Simulation summary

Crystal, Symmetry, Method, Result
B2NP, P-6m2, optB88-vdW, cell volume per atom 12.4 Å³ per atom
monoclinic ordered Sn0.125Si0.875C, Pm, r2SCAN, "wavenumber of the lowest-lying optical phonon at the Brillouin zone centre (negative if imaginary) 126.9 1/cm; relative permittivity εr (electronic contribution, averaged over directions) 6.962; directionally averaged long-wavelength refractive index 2.639"